DFT results

HSE06 predicts that Cs6Mn3Cl14 (space group P3, no. 143) has a sizes of the largest moments within atomic spheres (Mn) of 4.33 μB.
r²SCAN+rVV10 shifted to the HSE06 gap predicts that C10H9AuBrNS (space group P-1, no. 2) has a refractive index at 589 nm (at 26° from b) of 1.69, a refractive index at 589 nm (at 16° from c) of 2.02 and a refractive index at 589 nm (at 52° from a) of 2.24.
r2SCAN predicts that YSc3C2Se2 (space group P3m1, no. 156) has a nearest neighbours (Sc–C) of 2.38 Å, a nearest neighbours (Y–C) of 2.47 Å and a nearest neighbours (Sc–Se) of 2.76 Å.
r2SCAN predicts that ordered La2Ge0.5Si0.5 (space group Pmmn, no. 59) has a volume of 28 Å³ per atom.
r²SCAN+rVV10 predicts that C10H10Cl2N2O4 (space group P21/c) has an electrons per atom (filled shells, C 2p) of 2.5, a band centre from the valence band top (filled shells, C 2p) of -6.07 eV, an electrons per atom (filled shells, H 1s) of 0.6, a band centre from the valence band top (filled shells, H 1s) of -6.95 eV, an electrons per atom (filled shells, O 2p) of 4.7 and a band centre from the valence band top (filled shells, O 2p) of -4.55 eV.
r²SCAN shifted to the HSE06 gap predicts that δ-Gd6UO12 has a refractive index at long wavelengths of 2.01, an electronic permittivity of 4.05, a refractive index at 589 nm of 2.05, a birefringence at long wavelengths of 0.046, a birefringence at 589 nm of 0.049 and a Abbe number of 36.
r2SCAN gives Ti3PdO (space group I4/mcm, no. 140) a resistivity times mean free path along worst axis of 19.4 ×10⁻¹⁶ Ω m² and a spin polarisation of current of -8 %.
HSE06 gives ZnRuO4 (space group P2/c, no. 13) a sizes of the largest moments within atomic spheres (Ru) of 0.89 μB and a sizes of the largest moments within atomic spheres (O) of 0.14 μB.
r2SCAN gives Sr2Pd4AgSb3 (space group P-4m2, no. 115) a formation energy of -0.8 eV per atom.
r2SCAN predicts that GaPaSnO6 (space group P-31c) has a nearest neighbours (Ga–O) of 1.99 Å, a nearest neighbours (Sn–O) of 2.06 Å and a nearest neighbours (Pa–O) of 2.20 Å.
r2SCAN gives TlCuInF6 (space group Imma) a sizes of spin moments (with spin-orbit coupling, Cu) of 0.76 μB.
r²SCAN+rVV10 predicts that ordered W0.5Mo0.5S2 (space group P-6m2, no. 187) has a bulk over shear modulus of 1.43, a longitudinal sound speed of 4.28 km/s, a transverse sound speed of 2.57 km/s, a mean sound speed of 2.85 km/s, a Debye temperature of 323 K and a minimum lattice thermal conductivity of 0.76 W/(m K).
r2SCAN predicts that NaLi3Zr2S6 (space group C2/m, no. 12) has an energy above hull of 42 meV/atom, a cohesive energy of 4.60 eV/atom and a density of 3.07 g/cm³.
r²SCAN+rVV10 predicts that ordered Cs1.5K0.5Te (space group P-4m2, no. 115) has a distance to the next valence band of 0.03 eV.
r2SCAN gives MoNiPt6 (space group P4/mmm, no. 123) a nearest neighbours (Mo–Pt) of 2.75 Å, a nearest neighbours (Pt–Pt) of 2.75 Å and a nearest neighbours (Ni–Pt) of 2.76 Å.
r2SCAN predicts that Ac2CuIrO8 (space group P-1, no. 2) has a sizes of spin moments (with spin-orbit coupling, Ir) of 0.56 μB.